TM gives Ni4 Sn1 (R-3m, no. 166) (lattice parameters set to Cu4Sn values) an electronic DOS in a window of about ±0.2 eV centered on the Fermi energy of 1.341 states/eV per atom, a spin polarization P close to the Fermi level of -64.46 % and a maximum site-projected spin moment of 0.780 Bohr magnetons.

r²SCAN gives Cu1 P1 Pt5 (P4/mmm, no. 123) (lattice parameters set to Pt5AgP values) an electronic DOS in a window of about ±0.2 eV centered on the Fermi energy of 0.761 states/eV per atom, a shear modulus (VRH average) of 56.53 GPa, a VRH Young's modulus of 153.9 GPa, a C11 of 251.4 GPa, a C12 of 182.1 GPa and a C13 of 137.3 GPa.

TM predicts that Hg2CuTi-type Mn2CoGe (+3.6% [110] uniaxial strain) (remark: doubtful) has an electronic DOS in a window of about ±0.2 eV centered on the Fermi energy of 0.687 states/eV per atom, a Fermi-surface average of v_F of 1.489 10⁵ m/s, a spin polarization P close to the Fermi level of 99.61 % and a maximum site-projected spin moment of 2.780 Bohr magnetons.

r²SCAN+SOC predicts that TaGeW2Si2 (Amm2) has an electronic DOS in a window of about ±0.2 eV centered on the Fermi energy of 0.513 states/eV per atom.

TPSS gives Sb4SSe5 (C2/m) (-3.6% biaxial strain in the (001) plane) an electronic DOS in a window of about ±0.2 eV centered on the Fermi energy of 0.221 states/eV per atom.

GGA-PBEsol predicts that FeB-type TiB (+3% [100] uniaxial strain) has an electronic DOS in a window of about ±0.2 eV centered on the Fermi energy of 0.499 states/eV per atom, a strain energy of 11.03 meV atom⁻¹ and a uniaxial stress (+ tensile, − compressive) of 11.28 GPa.

r²SCAN+SOC predicts that Fe3 Ge1 Sn2 (P6/mmm, no. 191) (all spins aligned parallel) has an electronic DOS in a window of about ±0.2 eV centered on the Fermi energy of 0.528 states/eV per atom, a maximum site-projected spin moment of 2.385 Bohr magnetons and a maximum absolute site-resolved orbital moment m_orb of 0.046 Bohr magnetons.

GGA-PBEsol predicts that MoAu8 (I4/mmm) (on the lattice of MoIr8) has an electronic DOS in a window of about ±0.2 eV centered on the Fermi energy of 0.706 states/eV per atom, a spin polarization P close to the Fermi level of 6.52 % and a maximum site-projected spin moment of 0.674 Bohr magnetons.

HSE gives C1 Co1 La2 Pt1 (P4/mmm, no. 123) (lattice parameters set to La2CoAuC values) an electronic DOS in a window of about ±0.2 eV centered on the Fermi energy of 0.447 states/eV per atom, a spin polarization P close to the Fermi level of -29.33 % and a maximum site-projected spin moment of 1.671 Bohr magnetons.

r²SCAN predicts that TaNbRuCo3 (R3m) has an electronic DOS in a window of about ±0.2 eV centered on the Fermi energy of 0.974 states/eV per atom, a spin polarization P close to the Fermi level of -12.42 % and a maximum site-projected spin moment of 1.597 Bohr magnetons.

HSE predicts that NiZnAs (F-43m) has an electronic DOS in a window of about ±0.2 eV centered on the Fermi energy of 0.324 states/eV per atom and a Fermi-surface average of v_F of 9.206 10⁵ m/s.

DFT-LDA gives Bi2 Fe1 Hf3 Zr3 (P-62m, no. 189) an electronic DOS in a window of about ±0.2 eV centered on the Fermi energy of 0.955 states/eV per atom.

MS-PBEl predicts that La1 P2 Pt2 Sr1 (P-3m1, no. 164) ((0001)-plane biaxial strain: +1%) has an electronic DOS in a window of about ±0.2 eV centered on the Fermi energy of 0.205 states/eV per atom, a strain energy of 3.424 meV atom⁻¹ and a mean in-plane stress σ_∥ (positive = tensile) of 2.597 GPa.

r²SCAN predicts that Ca5 Mg1 (C2/m, no. 12) has an electronic DOS in a window of about ±0.2 eV centered on the Fermi energy of 1.001 states/eV per atom, a shear modulus (VRH average) of 8.60 GPa, a VRH Young's modulus of 22.47 GPa, a Voigt-Reuss-Hill Poisson ratio ν_VRH of 0.306, an aggregate compressional wave velocity V_P of 4.410 km/s and a transverse sound velocity v_t of the polycrystalline aggregate of 2.332 km/s.

DFT-LDA gives Rb1 Ru1 S2 (C2/c, no. 15) (under 1.5 GPa) (remark: doubtful: the average over energy may be far from the value at the Fermi level itself, and can even change the other way) an electronic DOS in a window of about ±0.2 eV centered on the Fermi energy of 0.613 states/eV per atom.

rMS-RPBEl predicts that ZnPd2In (Fm-3m) has an electronic DOS in a window of about ±0.2 eV centered on the Fermi energy of 0.367 states/eV per atom and a Fermi-surface average of v_F of 9.751 10⁵ m/s.

r²SCAN gives TaMoN (P4/nmm) an electronic DOS in a window of about ±0.2 eV centered on the Fermi energy of 0.257 states/eV per atom, a shear modulus (VRH average) of 178.9 GPa, a VRH Young's modulus of 452.8 GPa, a C11 of 592.9 GPa, a C12 of 218.8 GPa and a C13 of 188.7 GPa.

GGA-PBEsol gives Ba1 In4 Sb2 (C2/m, no. 12) (strained +0.75% in shear between [001] and [010]) an electronic DOS in a window of about ±0.2 eV centered on the Fermi energy of 0.307 states/eV per atom, a strain energy of 0.111 meV atom⁻¹ and a tangential stress of 0.164 GPa.

r²SCAN+rVV10 predicts that Ti5Te4 (I4/m) (at 0.5 GPa) (remark: doubtful: the average over energy may be far from the value at the Fermi level itself, and can even change the other way) has an electronic DOS in a window of about ±0.2 eV centered on the Fermi energy of 0.716 states/eV per atom.

r²SCAN+rVV10 predicts that Hf1 Pt7 (Fm-3m, no. 225) has an electronic DOS in a window of about ±0.2 eV centered on the Fermi energy of 0.979 states/eV per atom.

vdW-DF3-opt1 gives Nb3Si2 (P4/mbm) (remark: doubtful: the average over energy may be far from the value at the Fermi level itself, and can even change the other way) an electronic DOS in a window of about ±0.2 eV centered on the Fermi energy of 0.697 states/eV per atom.

GGA-PBEsol gives Au6 Pd1 Ti1 (C2/m, no. 12) ([100] axis strained by +2%, remaining dimensions unchanged) an electronic DOS in a window of about ±0.2 eV centered on the Fermi energy of 0.614 states/eV per atom, a strain energy of 4.462 meV atom⁻¹ and a uniaxial stress (+ tensile, − compressive) of 4.276 GPa.

rVV10 predicts that Br1 Fe2 I5 (Cm, no. 8) (lattice parameters set to Ir2I5Br values) has an electronic DOS in a window of about ±0.2 eV centered on the Fermi energy of 0.971 states/eV per atom, a spin polarization P close to the Fermi level of 19.97 % and a maximum site-projected spin moment of 3.340 Bohr magnetons.

r²SCAN predicts that Al4 Nb2 Sc1 (I4/mmm, no. 139) has an electronic DOS in a window of about ±0.2 eV centered on the Fermi energy of 0.404 states/eV per atom.